DFT results

Q: What does r2SCAN give for Ti4SiC2 in Cmcm?
A: The formation energy is -0.78 eV per atom.

Task: estimate the r2SCAN result for Cr₂SiO₅ in I4₁/amd.
Answer: formation energy -2.65 eV per atom

Q: What does HSE06 give for GaMg₂AgTe₄ in I-42m?
A: The formation energy is -0.71 eV per atom.

Task: estimate the r2SCAN result for AlSc₃B₄ in Pmmm.
Answer: formation energy -0.76 eV per atom